First-principles data

BiInS3 [P2_1/m, monoclinic] was studied in r2SCAN+rVV10, where its lattice thermal conductivity along a at 300 K by the Boltzmann equation in r2SCAN equals 1.33 W/(m K), its lattice thermal conductivity along b at 300 K by the Boltzmann equation in r2SCAN equals 2.37 W/(m K), its lattice thermal conductivity along c at 300 K by the Boltzmann equation in r2SCAN equals 1.54 W/(m K), its free path beyond which half of the heat is carried at 300 K by the Boltzmann equation in r2SCAN equals 24.0 nm, its mean lattice thermal conductivity with one isotope of each element at 300 K by the Boltzmann equation in r2SCAN equals 1.74 W/(m K) and its share of the heat-carrying phonons' scattering that is by four-phonon collisions at 300 K by the Boltzmann equation in r2SCAN equals 9.0 %. CdIn [I4_1/a, tetragonal] was studied in DFT (r2SCAN), where its mean ε2 of the transitions between bands from 800 to 2500 nm equals 81.1, its mean absorption of a small sphere in water from 700 to 1350 nm equals 1.9 μm² per μm³ and its mean absorption of a small sphere in water from 400 to 700 nm equals 7.8 μm² per μm³. silicon carbide [Cmc2_1, orthorhombic] (start: r²SCAN, carriers: holes) was studied in G₀W₀@r2SCAN, with spin-orbit coupling where it matters, averaged at 300 K, over all directions, where its mean hole mass by G0W0 equals 1.32 mₑ. Measurements on SiC (alpha, wurtzite, P63mc) find a hole mass of 1 m_e (300 K). Mg5Al6O14 [C2/m, monoclinic] was studied in DFT (r2SCAN), where its energy of formation equals -3.16 eV/atom. K2Hg2Sb2Te5Se [Pmn2_1, orthorhombic] was studied in r2SCANh, where its net moment equals 0.00 μB/atom. TaRe5Te8 [P1, triclinic] (temperature: 600, bands: hse06, carriers: holes, doping: 19) was studied in AMSET without the carriers' screening of phonons (r2SCAN's bands fitted to HSE06's, with spin-orbit coupling), where its share of polar phonons in the pure crystal's scattering of holes at 600 K equals 65 %, its rate at which polar phonons scatter holes in the pure crystal at 600 K equals 9.6 per ps and its Seebeck coefficient with 10¹⁹ holes per cm³ at 600 K by AMSET equals 373 μV/K. Within DFT (r2SCAN), Na2W2O5N [P4/mmm, tetragonal] is found to have a least plasma energy over polarisations of 4.36 eV, a ratio of the second-greatest to the greatest of the three principal plasma energies of 0.97, a share of sunlight that a flat surface absorbs of 48 %, a transmittance of daylight through a film 10 nm thick of 96 %, a plasmonic quality −ε1/ε2 at 633 nm of 0.00 and a reflectance at 633 nm of 11 %. Al4Rh2O9 [P-3c1, trigonal] (temperature: 300, grain: 200) was studied in Boltzmann equation in r2SCAN, where its mean lattice thermal conductivity at 300 K by the Boltzmann equation in r2SCAN equals 25.33 W/(m K), its lattice thermal conductivity in its worst direction at 300 K by the Boltzmann equation in r2SCAN equals 24.53 W/(m K), its ratio of the best direction's lattice thermal conductivity to the worst's at 300 K by the Boltzmann equation in r2SCAN equals 1.05, its mean width of the phonons, as a share of their frequency, at 300 K by the Boltzmann equation in r2SCAN equals 0.67 %, its share of the lattice thermal conductivity that is tunnelling between modes at 300 K by the Boltzmann equation in r2SCAN equals 2.09 % and its mean lattice thermal conductivity in grains of 200 nm at 300 K by the Boltzmann equation in r2SCAN equals 14.69 W/(m K). Within r2SCAN+rVV10, Al2CO [I-42d] is found to have a volume of 11.1 Å³/atom. cesium iodate [R3m, rhombohedral] was studied in G₀W₀@r2SCAN (with r2SCAN's spin-orbit coupling added), where its theoretical least direct gap by G0W0 with spin-orbit coupling equals 5.33 eV and its theoretical excess of the least direct gap over the band gap by G0W0 with spin-orbit coupling equals 0.00 eV. Within DFT (r2SCAN), the (10-10) surface of Pd3CuZn5 [P-31m] (another cut) is found to have a work function of 4.71 eV. The (10-12) surface of Ca2YS3 [P-3m1] was studied in r2SCAN+rVV10, where its surface energy equals 0.73 J/m2. TiPdPb [P-4, tetragonal] was studied in DFT (r2SCAN), where its shear modulus equals 37 GPa and its Young's modulus equals 101 GPa. Ag4Bi2O5 [Pnna, orthorhombic] was studied in hybrid DFT (HSE06), where its theoretical least direct gap equals 1.22 eV. Within DFT (r2SCAN), Zr4Pd4Sn3Sb [P-43m, cubic] is found to have an energy of formation of -0.83 eV/atom. Within DFT (r2SCAN), Fe2Pt3Sn [Cmmm] is found to have a theoretical band gap of 0.00 eV.